HSE06 on r2SCAN geometries gives an O atom (bonded to 1 In, 1 Ga and 2 Zn; 3.40 Å from the defect) at interstitial H (charge -1; as a hydroxyl; nearest metals In at 2.5 Å, In at 2.5 Å, In at 2.7 Å, Zn at 2.8 Å and Zn at 2.8 Å) in amorphous InGaZnO4 (cooled at 3 K/ps) (remark: such values missed their lab check; a learned potential made the glass; it may ionize in a larger cell; metals trap two of the electrons, and in HSE06 such forms are almost never as stable as charge +1; includes a lasting rearrangement of the glass) a ¹⁷O quadrupolar coupling constant C_Q of 3.69 MHz.